Formula	Case	Method	Remark	Result
amorphous SiC:H dielectric whose H atomic fraction is 42% (represented by Si40C44H60)	reaction Si-Si + H2O → Si-OH + H-Si of one molecule with one Si-Si bond, at one 2.39 Å bond picked for a low transition state, with the attacked Si bonded to 2 C and 2 Si, and the leaving Si to 1 H, 2 C and 1 Si at angles of 98°, 116° and 116° to the bond	rev-vdW-DF2 on r2SCAN+rVV10 geometries	the same calculation in r2SCAN+rVV10 missed its lab check on reaction energies; the glass is a bond-switching model	reaction energy relative to the gas-phase molecule and the pristine glass (negative = exothermic) -0.70 eV
SiH4* dissociation to SiH3* and H* on Mo/Si-terminated t-MoSi2(110)	-	r2SCAN+rVV10//rev-vdW-DF2	not checked against measurements	reaction energy for separately adsorbed reactants and products 0.13 eV
elementary step CH3OH* → CH2OH* + H* over Ru(10-15) in the presence of 1.8 adsorbed PhEt molecules per nm²	1.69 nm² cell, PhEt: ethylbenzene	RPBE//rev-vdW-DF2	not checked against measurements	reaction energy for separately adsorbed reactants and products -0.34 eV
C2H5* → CH3CH* + H* on the Al-terminated Al3Ti(110) surface	-	r2SCAN+rVV10//rev-vdW-DF2	not checked against measurements	reaction energy for separately adsorbed reactants and products 0.23 eV
clean (110) facet of Mo	reaction [O]* + MoO2Cl2 → Cl* + [O]MoO2Cl* at a full inhibitor layer of acetic acid (bound by AcOH → C2H3O* + O* + ½ H2; 3.9 per nm²), 1.54 nm² of surface per supercell	rev-vdW-DF2//r2SCAN+rVV10	not checked against measurements	reaction energy with the products still adsorbed, referenced to the separated reactants -1.24 eV; reaction energy including product desorption, relative to the separated reactants 3.74 eV
reaction Rh(CH2CHCH2)(CH2CCH2)* → Rh(CH2CHCH2)* + CH2CCH2* on Si-terminated MnP-type RhSi(011) (axes b < a < c)	-	optB88-vdW//rev-vdW-DF2	this method puts whole depositions too far uphill	reaction energy for separately adsorbed reactants and products -0.04 eV
Si(100)-(2×1), with one H on each dimer atom	etch step (*Si)2(*SiH)SiF + HF(g) + H2O(g) → (*Si)2SiF2 + *SiH2 + H2O(g) (HF breaking the Si-Si dimer bond, with H2O as the proton's relay; doped with As; As in place of a subsurface Si, two bonds from the site), 1.18 nm² cell	HSE06-D3(BJ)//r2SCAN+rVV10	not checked against measurements; a state is metallic, and so sensitive to the k-mesh; for very heavy doping, and the dopant's effect is uncertain by about 0.1 eV; its electronic state is in doubt	energy of reaction for infinitely separated reactants and products -1.24 eV; reaction energy from separated reactants to adsorbed products -1.44 eV; desorption energy E_des of the volatile product 0.20 eV
a-Ta2O5 (4.7 OH/nm²)	reaction O-H* + MoOF4 → O-MoF4(OH)*, 1.27 nm² of surface per supercell	HSE06-D3(BJ)//r2SCAN+rVV10	not checked against measurements; one patch of a glass that a learned potential made; other bonds change too; the slab has a lower form	ΔE, separated reactants → adsorbed products, annealed surface -1.52 eV
a-SiO2 (4.1 OH/nm²)	reaction O-H* + SiH3(NSi2H6) → O-SiH2(NSi2H6)* + H2, 1.45 nm² of surface per supercell	HSE06-D3(BJ)//r2SCAN+rVV10	not checked against measurements; one patch of a glass that a learned potential made; the slab has a lower form	reaction energy with the products still adsorbed, referenced to the separated reactants -1.42 eV; reaction energy including product desorption, relative to the separated reactants -1.35 eV; E_des of the gaseous product 0.07 eV
native cobalt oxide, modelled as wurtzite CoO(0001) with 5.7 bridging OH/nm²	reaction BuSH → SBu* + H* (by S-H scission; BuSH = butanethiol), 1.40 nm² of surface per supercell	r2SCAN+rVV10	not checked against measurements	ΔE, separated reactants → adsorbed products, annealed surface -1.64 eV
clean (111) facet of Rh	reaction aniline → NHPh* + H* (by N-H scission), 0.99 nm² of surface per supercell	optB88-vdW//r2SCAN+rVV10	not checked against measurements; its electronic state is in doubt; r2SCAN+rVV10's magnetism here may be an artefact	ΔE, separated reactants → adsorbed products, annealed surface -2.24 eV
H/Ge(110) surface, H-covered everywhere but the reaction site	reaction GeH3* → GeH* + H2(g) (elimination from an adsorbed fragment; the group's H leaves with one of its own H atoms) at two bonded surface atoms (Ge-GeH3 and Ge-H), slab model with a 1.36 nm² lateral cell	ωB97M-V//r2SCAN+rVV10	not checked against measurements; the surface rearranged as it relaxed	ΔE_rxn (separated products) 1.61 eV; surface reaction energy excluding product desorption 1.43 eV; desorption energy of the gas-phase product 0.18 eV
decomposition of adsorbed CH3C(CH)(CH3)NH2 to adsorbed CH3C(CH)CH3 and adsorbed NH2 on the Cu(111) surface	-	optB88-vdW//rev-vdW-DF2	not checked against measurements	reaction energy for separately adsorbed reactants and products 0.15 eV
a-Al2O3 (7.2 OH/nm²)	reaction O-H* + HfCpCl3 → O-HfCl3* + CpH (HfCpCl3 = trichloro(cyclopentadienyl)hafnium), 1.11 nm² of surface per supercell	optB88-vdW//r2SCAN+rVV10	not checked against measurements; one patch of a glass that a learned potential made; other bonds change too; the slab has a lower form	reaction energy with the products still adsorbed, referenced to the separated reactants -1.10 eV; reaction energy including product desorption, relative to the separated reactants -0.63 eV; E_des of the gaseous product 0.47 eV
reaction SiF2I* → SiFI* + F* on Si-terminated ZrSi2(021) (axes c < a < b)	-	rev-vdW-DF2	not checked against measurements	reaction energy for separately adsorbed reactants and products -0.18 eV
amorphous Si2N2O substrate exposing 1.7 NH2, 3.4 OH and 3.4 NH sites per square nanometer	reaction O-H* + Ru(tmm)(CO)3 → O-Ru(CO)3(tmm·H)* (Ru(tmm)(CO)3 = tricarbonyl(trimethylenemethane)ruthenium), 1.18 nm² of surface per supercell	rev-vdW-DF2//r2SCAN+rVV10	not checked against measurements; its edge-sharing tetrahedra may be unusually reactive; one patch of a glass that a learned potential made; the slab has a lower form	reaction energy with the products still adsorbed, referenced to the separated reactants -0.37 eV
elementary step SiBr3CH3* + * → SiBr2CH3* + Br* on W(110)	-	r2SCAN+rVV10//rev-vdW-DF2	not checked against measurements	reaction energy for separately adsorbed reactants and products -2.88 eV
reaction Ti(N(CH3)2)2(Cp)* → Ti(N(CH3)2)2* + (Cp)* on Si-terminated TiSi(210) (axes b < c < a)	-	optB88-vdW//rev-vdW-DF2	this method puts whole depositions too far uphill	reaction energy for separately adsorbed reactants and products 0.29 eV
CH3* dissociation to CH2* + H* on Si-terminated IrSi(011) (cell axes ordered b < a < c)	-	RPBE//rev-vdW-DF2	not checked against measurements	reaction energy for separately adsorbed reactants and products 0.86 eV
the reaction AlH3(N(CH3)3)* → AlH3* + N(CH3)3* on Al/Rh-terminated RhAl(110)	-	optB88-vdW//rev-vdW-DF2	this method puts whole depositions too far uphill	reaction energy for separately adsorbed reactants and products 0.31 eV
elementary step CH2NC* + * → CHNC* + H* on Ir(111)	-	r2SCAN+rVV10//rev-vdW-DF2	not checked against measurements	reaction energy for separately adsorbed reactants and products 0.06 eV
elementary step CCHCH2O* + * → CCHCHO* + H* on Co(0001)	-	optB88-vdW//rev-vdW-DF2	not checked against measurements	reaction energy for separately adsorbed reactants and products -0.22 eV
a-HfO2 (6.7 OH/nm²)	reaction [C2H5O]* + Hf(NMe2)4 → NMe2* + [C2H5O]Hf(NMe2)3 (Hf(NMe2)4 = tetrakis(dimethylamido)hafnium) at a full inhibitor layer of ethanol (bound by EtOH + OH* → C2H5O* + H2O; 5.9 per nm²), less one molecule per cell,, 1.19 nm² of surface per supercell	r2SCAN+rVV10	not checked against measurements; one patch of a glass that a learned potential made	reaction energy with the products still adsorbed, referenced to the separated reactants -0.55 eV; reaction energy including product desorption, relative to the separated reactants 0.28 eV
hybrid organosilica glass (SiCOH) with CH2 substituted for one in four bridging oxygens (simulation cell Si32C16O48H32)	reaction Si-C + HCl → Si-Cl + H-C of one molecule with one Si-C bond, lowest obtained in a survey of bonds of the same type	r2SCAN+rVV10	this method missed its lab check on reaction energies; the glass is a bond-switching model	reaction energy relative to the gas-phase molecule and the pristine glass (negative = exothermic) -1.08 eV